DFT results

We ran r²SCAN+rVV10 on H2 adsorbed on methylated amorphous SiO2 (a model of SiOCH), with 2.8 Si-CH3 and 1.4 OH per nm², carrying the product of O-H* + MoCl5 → O-MoCl4* + HCl (1.45 nm² cell) (remark: one patch of a glass that a learned potential made; the reference surface relaxed to a lower form; the slab may have a lower form) and found that its d(H_ads–Cl_surf), shortest is 3.24 Å and its net Bader charge of the adsorbed molecule is 0.00 e.